HfTe in P6̄m2, (112̄0) slab, 7.4 Å thin film
functional: HSEsol
ionization energy: 3.70 eV

BiSF in P6₃mc, (112̄0) slab, 4.0 Å thin film
functional: HSE
ionization energy: 6.32 eV